First-principles data

| Crystal | Symmetry | Case | Method | Result |
|---|---|---|---|---|
| Hf₂Zr₂TiN₅ | No. 71 | under biaxial strain of -3% in the (010) plane, other dimensions fixed | DFT-PBEsol | avg. NN distance r_NN 2.150 Å; shortest Ti–neighbor distance in the first coordination shell 2.121 Å; distance from titanium to the furthest atom in its first coordination sphere 2.238 Å |
| HfZrN2 | P4/nmm | +1.2% shear strain between [100] and [001] | DFT-PBEsol | avg. NN distance r_NN 2.234 Å; shortest Zr–neighbor distance in the first coordination shell 2.263 Å; distance from zirconium to the furthest atom in its first coordination sphere 2.301 Å |
| TiTe2 | Pa-3 | on the lattice of HfTe2 | DFT-r2SCAN | avg. NN distance r_NN 2.912 Å; ⟨d⟩ from the Ti site to its 6 NNs 2.959 Å |
| TaTe₂ | - | ultrathin sheet | DFT-PBEsol | avg. NN distance r_NN 2.777 Å; separation of the outermost nuclei along the surface normal 3.676 Å; a-axis length 3.605 Å; ⟨d⟩ from the Ta site to its 6 NNs 2.777 Å |